Calculated properties

Ba3Au2As2 (space group Immm)
functional: PBE
density: 7.26 g/cm³
energy above competing phases: 48 meV/atom
cohesive energy: 3.45 eV/atom
states at Fermi level: 0.08 per eV per atom

Cr2 Mo1 O8 V1 (space group #1)
functional: r²SCAN+U
calculated band gap: 0.96 eV

Ge1 Hf1 Ir1 (space group #216)
functional: PBE
density: 12.58 g/cm³
energy above competing phases: 123 meV/atom
cohesive energy: 6.52 eV/atom
states at Fermi level: 1.31 per eV per atom

ZnMnFe4O8 (space group F-43m)
functional: r²SCAN+U
largest atomic moment: 4.00 μB
magnetisation: 1.14 T
lead of parallel spins over the best other order: -113 meV per magnetic atom
measured: Mn0.5Zn0.5Fe2O4 (alloy, Fd-3m): saturation magnetisation 0.25 T (ceramic)

Cl3 Ge1 Na1 (space group #148)
functional: r²SCAN+rVV10
density: 2.59 g/cm³
energy above competing phases: 39 meV/atom
cohesive energy: 3.22 eV/atom

La2 Mo1 N6 W1 (space group #146)
functional: HSE06
calculated least direct gap: 2.22 eV

Be1 F6 Mg2 (space group #162)
functional: r²SCAN0
magnetic moment: 0.00 μB per atom

BiAs9Te6 (space group R3m)
functional: r²SCAN+rVV10
density: 6.58 g/cm³
energy above competing phases: 74 meV/atom
cohesive energy: 2.79 eV/atom
states at Fermi level: 0.06 per eV per atom

Y3Ag3Sn2Se8 (space group R-3m), compare: mixture
functional: PBEsol against the same mixture
energy in PBEsol above the mixture of its competing phases: 60 meV per atom

Li1 N1 Sn1 (space group #156)
functional: HSE06
calculated least direct gap: 2.12 eV

Au1 Na1 Sb1 (space group #63)
functional: r2SCAN
magnetic moment: 0.00 μB per atom

Cr1 Cs1 F3 (space group #123)
functional: HSE06
narrowing of the HSE06 gap on aligning the spins: 1.06 eV
HSE06 gap with parallel spins: 2.24 eV